DFT results

r2SCAN predicts that interstitial H near the β-Ga2O3(010)/a-SiO2 interface (2.1 Å into the β-Ga2O3 from interface 2, bonded to 1 O at charge +1, bonded to 1 O at charge -1) (remark: one site in one model; shallow levels aren't counted) has a stable charge across the gap of β-Ga2O3 of 1 e.